Simulation summary

[r²SCAN+rVV10] In2AlSe4 in I-42m: real part of the dielectric function at 633 nm = 6.3, imaginary part of the dielectric constant at a wavelength of 633 nm = 1.3
[r²SCAN] ZrNi₃Ga₂ in P6₃/mmc: real part of the dielectric function at 633 nm = 1.8, imaginary part of the dielectric constant at a wavelength of 633 nm = 18
[r²SCAN] TaRuSi in Ima2: real part of the dielectric function at 633 nm = 13, imaginary part of the dielectric constant at a wavelength of 633 nm = 26
[r²SCAN] Rh₅Zn₄Ge in P4/mmm: real part of the dielectric function at 633 nm = -1.8, imaginary part of the dielectric constant at a wavelength of 633 nm = 17
[r²SCAN] ZrIrSn in F-43m: real part of the dielectric function at 633 nm = 15, imaginary part of the dielectric constant at a wavelength of 633 nm = 2.5
[r²SCAN] La2Pt2Al in C2/c: real part of the dielectric function at 633 nm = -6.9, imaginary part of the dielectric constant at a wavelength of 633 nm = 17
[r²SCAN] Zr3Rh4Cu in Pmmm: real part of the dielectric function at 633 nm = 9.3, imaginary part of the dielectric constant at a wavelength of 633 nm = 23
[r²SCAN] PdCu₅ in Amm2: real part of the dielectric function at 633 nm = -12, imaginary part of the dielectric constant at a wavelength of 633 nm = 15
[r²SCAN] Ba₃Sn₂Ge₄ in C2/m: real part of the dielectric function at 633 nm = 13, imaginary part of the dielectric constant at a wavelength of 633 nm = 18
[r²SCAN] LaYPd4Sn2 in P-6m2: real part of the dielectric function at 633 nm = -3.1, imaginary part of the dielectric constant at a wavelength of 633 nm = 5.2
[r²SCAN] Sr₄Sn₅Si₂ in P2/m: real part of the dielectric function at 633 nm = -2.0, imaginary part of the dielectric constant at a wavelength of 633 nm = 17
[r²SCAN] Ca₈PtIn₂ in C2/m: real part of the dielectric function at 633 nm = -5.9, imaginary part of the dielectric constant at a wavelength of 633 nm = 12
[r²SCAN] La₁₀Ge₄N₃ in I4/mmm: real part of the dielectric function at 633 nm = 5.3, imaginary part of the dielectric constant at a wavelength of 633 nm = 15
[r²SCAN] Zr₅CuSb₃ in P6₃/mcm: real part of the dielectric function at 633 nm = 4.2, imaginary part of the dielectric constant at a wavelength of 633 nm = 19
[r²SCAN] Y₂Zn₂Ga in C2/m: real part of the dielectric function at 633 nm = -4.3, imaginary part of the dielectric constant at a wavelength of 633 nm = 15
[r²SCAN+rVV10] La₄Bi₂SbSe in P2/m: real part of the dielectric function at 633 nm = 9.2, imaginary part of the dielectric constant at a wavelength of 633 nm = 8.8